First-principles data

triiron aluminide (Fe3Al), (10-10) film, ~9 Å slab cut parallel to {10-10} of the hexagonal parent structure, with Mn occupying the outermost Fe sites
functional: PBEsol
mean NN distance: 2.386 Å
thickness between the outermost atoms: 7.307 Å
nearest-neighbor distance between a substituted site and the rest of the film: 2.277 Å

CuNiO2 in C2/m, (100) slab, thickness t = 12.1 Å
functional: r2SCAN
remark: doubtful
mean NN distance: 1.981 Å
height difference between the highest and lowest nuclei in the film: 10.16 Å
separation of the closest pair of atoms: 1.959 Å

dicalcium stannate (Ca2SnO4) in Pbam, (100) slab, thickness t = 5.7 Å
functional: HSE06
mean NN distance: 2.100 Å
height difference between the highest and lowest nuclei in the film: 4.891 Å
separation of the closest pair of atoms: 1.966 Å

ScNi2Cu4 in I4/mmm, (101) slab, thickness t = 7.4 Å
functional: r2SCAN
mean NN distance: 2.397 Å
height difference between the highest and lowest nuclei in the film: 5.974 Å
separation of the closest pair of atoms: 2.318 Å

Sr8RhAu2 in C2/m, (010) slab, thickness t = 9.6 Å
functional: r2SCAN
mean NN distance: 3.015 Å
height difference between the highest and lowest nuclei in the film: 8.734 Å
separation of the closest pair of atoms: 2.879 Å

YTlSSe in P6_3mc, (11-20) slab, thickness t = 6.0 Å
functional: HSE06
mean NN distance: 2.747 Å
height difference between the highest and lowest nuclei in the film: 5.505 Å
separation of the closest pair of atoms: 2.591 Å

TlAsTe2 in R3m, (11-20) slab, thickness t = 8.3 Å
functional: HSE06
mean NN distance: 2.762 Å
height difference between the highest and lowest nuclei in the film: 7.052 Å
separation of the closest pair of atoms: 2.604 Å

Zr2Rh2Au in P4/mbm, (100) slab, thickness t = 7.3 Å
functional: r2SCAN
mean NN distance: 2.699 Å
height difference between the highest and lowest nuclei in the film: 5.987 Å
separation of the closest pair of atoms: 2.647 Å

3R-silver indium oxide, (10-10) slab, thickness t = 3.8 Å
functional: r2SCAN
mean NN distance: 2.057 Å
height difference between the highest and lowest nuclei in the film: 3.734 Å
separation of the closest pair of atoms: 1.994 Å

RhAl3S6 in R-3, (11-20) surface, 12.0 Å film
functional: HSE06
mean NN distance: 2.313 Å
height difference between the highest and lowest nuclei in the film: 11.69 Å
separation of the closest pair of atoms: 2.215 Å

PdNi3 in P4/mmm, (110) slab, thickness t = 3.6 Å
functional: PBEsol
mean NN distance: 2.367 Å
height difference between the highest and lowest nuclei in the film: 1.989 Å
separation of the closest pair of atoms: 2.309 Å

Sc2Mn2Ga2C in C2/m, (100) slab, thickness t = 8.7 Å
functional: r2SCAN
mean NN distance: 2.194 Å
height difference between the highest and lowest nuclei in the film: 8.122 Å
separation of the closest pair of atoms: 1.904 Å

SbAlTe3 in P2_1/m, (010) slab, thickness t = 4.0 Å
functional: r2SCAN
mean NN distance: 2.642 Å
height difference between the highest and lowest nuclei in the film: 3.057 Å
separation of the closest pair of atoms: 2.539 Å

beta-strontium carbodiimide, (10-10) slab, thickness t = 5.7 Å
functional: HSE06
mean NN distance: 1.535 Å
height difference between the highest and lowest nuclei in the film: 5.167 Å
separation of the closest pair of atoms: 1.187 Å

Sc6IrAg5 in Cmmm, (010) slab, thickness t = 7.1 Å
functional: r2SCAN
mean NN distance: 2.806 Å
height difference between the highest and lowest nuclei in the film: 4.766 Å
separation of the closest pair of atoms: 2.768 Å

Y4Al2O in I4/mmm, (100) surface, 11.4 Å film
functional: r2SCAN
mean NN distance: 2.642 Å
height difference between the highest and lowest nuclei in the film: 9.546 Å
separation of the closest pair of atoms: 2.263 Å

Sc3RhGaAl2Sn2, (010) film, ~12 Å slab cut parallel to {10-10} of the hexagonal parent structure, with Zr occupying the outermost Sc sites
functional: PBEsol
mean NN distance: 2.660 Å
thickness between the outermost atoms: 10.41 Å
nearest-neighbor distance between a substituted site and the rest of the film: 2.590 Å

Pd2AuZn6 in P-62m, (10-10) surface, 19.1 Å film
functional: r2SCAN
mean NN distance: 2.609 Å
height difference between the highest and lowest nuclei in the film: 17.67 Å
separation of the closest pair of atoms: 2.531 Å

Hf2Zn3, (001) film, thickness ≈ 8 Å, In substituted for the outermost Zn
functional: PBEsol
mean NN distance: 2.690 Å
thickness between the outermost atoms: 7.322 Å
nearest-neighbor distance between a substituted site and the rest of the film: 2.772 Å

FeIr2Rh, (100) film, ~8 Å thick ({110} of the parent tetragonal lattice), outermost Fe replaced by Cr
functional: PBEsol
mean NN distance: 2.555 Å
thickness between the outermost atoms: 5.593 Å
nearest-neighbor distance between a substituted site and the rest of the film: 2.528 Å

SrMgZn2F8 in Cmmm, (010) slab, thickness t = 7.0 Å
functional: HSE06
mean NN distance: 2.011 Å
height difference between the highest and lowest nuclei in the film: 6.340 Å
separation of the closest pair of atoms: 1.896 Å

Nb2Co3Sn in P6_3/mmc, (10-10) slab, thickness t = 4.3 Å
functional: r2SCAN
mean NN distance: 2.444 Å
height difference between the highest and lowest nuclei in the film: 3.299 Å
separation of the closest pair of atoms: 2.229 Å

ordered Ga0.6Al0.4As in I-4m2, (100) slab, thickness t = 8.0 Å
functional: r2SCAN
mean NN distance: 2.433 Å
height difference between the highest and lowest nuclei in the film: 6.541 Å
separation of the closest pair of atoms: 2.418 Å

ZrAuIn in P6_3mc, (11-20) slab, thickness t = 4.6 Å
functional: r2SCAN
mean NN distance: 2.864 Å
height difference between the highest and lowest nuclei in the film: 3.158 Å
separation of the closest pair of atoms: 2.852 Å

MgLaSn in I4/mmm, (001) slab, thickness t = 8.2 Å
functional: r2SCAN
mean NN distance: 3.192 Å
height difference between the highest and lowest nuclei in the film: 5.302 Å
separation of the closest pair of atoms: 3.150 Å

CoAs2O6 in P-31m, (11-20) slab, thickness t = 4.8 Å
functional: HSE06
remark: not the ground state
mean NN distance: 1.755 Å
height difference between the highest and lowest nuclei in the film: 4.214 Å
separation of the closest pair of atoms: 1.670 Å

Sn4SbP2 in R-3m, (10-11) slab, thickness t = 3.5 Å
functional: PBEsol
mean NN distance: 2.595 Å
height difference between the highest and lowest nuclei in the film: 3.568 Å
separation of the closest pair of atoms: 2.532 Å

FeZn2 in Cmcm, (001) slab, thickness t = 4.2 Å
functional: r2SCAN
mean NN distance: 2.545 Å
height difference between the highest and lowest nuclei in the film: 2.554 Å
separation of the closest pair of atoms: 2.392 Å

Sc2ZrIn in I4/mmm, (100) slab, thickness t = 10.9 Å
functional: r2SCAN
mean NN distance: 3.078 Å
height difference between the highest and lowest nuclei in the film: 8.796 Å
separation of the closest pair of atoms: 3.021 Å

MgCo5Ga4 in P4/mmm, (110) slab, thickness t = 8.1 Å
functional: r2SCAN
remark: doubtful
mean NN distance: 2.453 Å
height difference between the highest and lowest nuclei in the film: 6.972 Å
separation of the closest pair of atoms: 2.390 Å

TiGeO4 in I-4m2, (100) surface, 7.4 Å film
functional: r2SCAN
mean NN distance: 1.832 Å
height difference between the highest and lowest nuclei in the film: 5.844 Å
separation of the closest pair of atoms: 1.781 Å

HfPt2Au, (110) film, about 12 Å thick, with Cu for the outermost Au
functional: PBEsol
mean NN distance: 2.703 Å
thickness between the outermost atoms: 9.605 Å
nearest-neighbor distance between a substituted site and the rest of the film: 2.651 Å